Computed values

CrAg2F6 in P-1 / r²SCAN+U / formation energy -2.1 eV/atom
Mo6InS8 Chevrel phase / DFT-r2SCAN / formation energy -0.8 eV/atom
Ba7FeB6O18 in R-3 / r²SCAN+U / formation energy -2.9 eV/atom
Ca2CN2F2 in P-3m1 / DFT-r2SCAN / formation energy -2.4 eV/atom
Zr5Ge4 in P4_12_12 / DFT-r2SCAN / formation energy -0.9 eV/atom
AlInCu2Se3S in P1 / DFT-r2SCAN / formation energy -0.7 eV/atom
chalcopyrite AlInAs2 in I-42d / r²SCAN+rVV10 / formation energy -0.5 eV/atom
GeV4Te4S4 in F-43m / DFT-r2SCAN / formation energy -0.8 eV/atom